With r²SCAN, we obtain for an O atom (bonded to 3 Zn; 3.44 Å from the defect) at an O vacancy (charge +2; the missing O was bonded to 1 In, 1 Ga and 1 Zn; nearest metals In at 1.8 Å, Zn at 2.1 Å, Ga at 2.5 Å, Zn at 2.8 Å and Zn at 3.1 Å) in amorphous InGaZnO4 of low density (5.24 g/cm³) (remark: not checked against measurements; a learned potential made the glass; includes a lasting rearrangement of the glass; without the cell's charged background, about 0.2 eV higher per unit of positive charge; with the core hole its sign may differ) an initial-state O 1s binding-energy shift (relative to its element's mean in the defect-free film) of -0.20 eV and an initial-state O 1s binding-energy shift (relative to the same atom without the defect) of 0.47 eV.
With r²SCAN, we obtain for an O atom (bonded to 3 In and 1 Ga; 3.57 Å from the defect) at interstitial H (charge +1; as a hydroxyl; nearest metals In at 2.6 Å, In at 2.7 Å, In at 2.8 Å, Ga at 2.9 Å and In at 3.5 Å) in amorphous In-Ga oxide (In:Ga = 3:1) (remark: not checked against measurements; a learned potential made the glass; without the cell's charged background, about 0.2 eV higher per unit of positive charge; with the core hole its sign may differ) an initial-state O 1s binding-energy shift (relative to its element's mean in the defect-free film) of 0.66 eV and an initial-state O 1s binding-energy shift (relative to the same atom without the defect) of 0.24 eV.
Calculations on an O atom (bonded to 4 Zn; 2.75 Å from the defect) at an O vacancy (charge +2; the missing O was bonded to 4 Zn; nearest metals Zn at 2.3 Å, Zn at 2.7 Å, Zn at 2.8 Å, Zn at 3.4 Å and Zn at 3.7 Å) in Ga-Zn-O in the amorphous phase (Ga:Zn at. ratio 1:5) with r²SCAN (remark: not checked against measurements; a learned potential made the glass; without the cell's charged background, about 0.2 eV higher per unit of positive charge; with the core hole its sign may differ) yield an initial-state O 1s binding-energy shift (relative to its element's mean in the defect-free film) of 0.92 eV and an initial-state O 1s binding-energy shift (relative to the same atom without the defect) of 0.75 eV.
Calculations on an O atom (bonded to 2 In and 1 Ga; 2.77 Å from the defect) at an O vacancy (charge +2; the missing O was bonded to 3 In; nearest metals In at 2.3 Å, In at 2.4 Å, In at 2.7 Å, Ga at 3.0 Å and Zn at 3.1 Å) in amorphous In-Ga-Zn oxide (In:Ga:Zn = 4:2:3) with r²SCAN (remark: not checked against measurements; a learned potential made the glass; includes a lasting rearrangement of the glass; without the cell's charged background, about 0.2 eV higher per unit of positive charge; with the core hole its sign may differ) yield an initial-state O 1s binding-energy shift (relative to its element's mean in the defect-free film) of -0.09 eV and an initial-state O 1s binding-energy shift (relative to the same atom without the defect) of 0.31 eV.
Calculations on an O atom (bonded to 3 Ga; 2.73 Å from the defect) at interstitial H (charge -1; as H on metal; nearest metals Ga at 1.6 Å, Ga at 1.7 Å, Ga at 2.9 Å, Ga at 3.1 Å and Ga at 3.2 Å) in a-InGaZnO (In:Ga:Zn = 1:4:1) with r²SCAN (remark: not checked against measurements; a learned potential made the glass; usually not the lowest form at this charge; without the cell's charged background, about 0.2 eV higher per unit of positive charge; with the core hole its sign may differ) yield an initial-state O 1s binding-energy shift (relative to its element's mean in the defect-free film) of -0.47 eV and an initial-state O 1s binding-energy shift (relative to the same atom without the defect) of -0.05 eV.
Calculations on an O atom (neighbours In at 2.03 Å (which has 5 O), Ga at 2.08 Å (4 O), In at 2.14 Å (6 O), In at 2.19 Å (6 O); H at 2.29 Å; 2.29 Å from the defect) at interstitial H (charge -1; as H on metal; nearest metals Ga at 1.8 Å, In at 1.8 Å, Zn at 2.9 Å, In at 3.0 Å and In at 3.3 Å) in a-InGaZnO (In:Ga:Zn = 3:1:2) with r²SCAN (remark: not checked against measurements; a learned potential made the glass; usually not the lowest form at this charge; without the cell's charged background, about 0.2 eV higher per unit of positive charge; with the core hole its sign may differ) yield an initial-state O 1s binding-energy shift (relative to its element's mean in the defect-free film) of 0.06 eV and an initial-state O 1s binding-energy shift (relative to the same atom without the defect) of -0.32 eV.
Calculations on an O atom (neighbours Ga at 1.83 Å (which has 4 O), Ga at 1.89 Å (5 O), Zn at 1.97 Å (5 O)) in amorphous In-Ga-Zn oxide (In:Ga:Zn = 3:1:1) (defect-free, quenched sample 4) with r²SCAN (remark: not checked against measurements; a learned potential made the glass) yield an initial-state O 1s binding-energy shift (relative to its element's mean in the defect-free film) of 0.04 eV.
With r²SCAN, we obtain for an O atom (bonded to 1 In, 1 Ga and 1 Zn; to 2 In, 1 Ga and 1 Zn without the defect; 3.72 Å from the defect) at interstitial H (charge -1; as a hydroxyl; nearest metals Zn at 2.5 Å, Ga at 2.5 Å, In at 2.7 Å, Ga at 2.8 Å and Ga at 2.8 Å) in amorphous In-Ga-Zn oxide (In:Ga:Zn = 2:2:1) (remark: not checked against measurements; a learned potential made the glass; metals trap two of the electrons, and in HSE06 such forms are almost never as stable as charge +1; without the cell's charged background, about 0.2 eV higher per unit of positive charge; with the core hole its sign may differ) an initial-state O 1s binding-energy shift (relative to its element's mean in the defect-free film) of -0.09 eV and an initial-state O 1s binding-energy shift (relative to the same atom without the defect) of -0.70 eV.